PET-MAD-S 1.6 (machine-learned potential) gives HfWS5 (I4mm) a volume of 34.1 Å³/atom. PW91 predicts that Co2Ni2GeSi3 (No. 6) (lattice parameters set to Ir2Ni2GeSi3 values) has a calculated band gap of 0.00 eV. r²SCAN gives fluorite-type PtGa2 (Fm-3m) a bulk modulus of 134 GPa. r²SCAN predicts that Tl2TaNbO6 (No. 123) (remark: doubtful: it includes the strain energy of another functional's geometry) has a formation energy of -2.29 eV/atom.